## Sc2PAs in P4/mmm, Se substituting for As, 1 in 8
r²SCAN results
substitution energy: -1.1 eV

## tetragonal Cs2Ca2PAs in P4mm, point defect La_Ca, substituted fraction x = 1/8
optB88-vdW results
remark: doubtful: it includes the strain energy of another functional's geometry
substitution energy: 0.9 eV

## tetragonal FeIr4ZnGa2 in P4/mmm, point defect Ge_Ga (site 1 of 2), substituted fraction x = 1/8
GGA-PBEsol results
substitution energy: 0.5 eV

## rhombohedral ScRh3Si7 in R-3c, point defect In_Si (9-fold site), substituted fraction x = 1/28
r2SCAN+SOC results
remark: doubtful: it includes the strain energy of another functional's geometry
substitution energy: 0.9 eV

## NiAs-type SnCu in P63/mmc, Sc substituting for Sn, 1 in 16
GGA-PBEsol results
remark: doubtful
substitution energy: -0.3 eV

## trigonal RbKNaSb in P-3m1, point defect Bi_Sb, substituted fraction x = 1/8
r2SCAN+D4+SOC results
substitution energy: 0.3 eV

## tetragonal BaSrGa2Al2 in P4mm, point defect Ge_Ga (site 1 of 2), substituted fraction x = 1/8
PET-MAD-S 1.6 (machine-learned potential) results
substitution energy: -0.1 eV

## tetragonal CrRuIr6 in P4/mmm, point defect Ag_Ir (site 1 of 2), substituted fraction x = 1/24
MACE-MPA-0 (machine-learned potential) results
substitution energy: 1.8 eV

## stannite Cu2ZnSiTe4 in I-42m, Sn substituting for Zn, 1 in 4
PET-OMat-S (machine-learned potential) results
substitution energy: 1.2 eV

## triclinic Y5Sc4In4 in P-1, point defect Ti_Sc, substituted fraction x = 1/8
GGA-PBEsol results
substitution energy: 0.6 eV

## hexagonal SrAu6Ga4 in P-6m2, point defect Sn_Ga (9-fold site), substituted fraction x = 1/12
r²SCAN results
substitution energy: 0.3 eV

## rhombohedral Sc4Hf3TaN8 in R-3m, point defect O_N (next to 3 Hf and 3 Sc), substituted fraction x = 1/16
r²SCAN results
substitution energy: -1.5 eV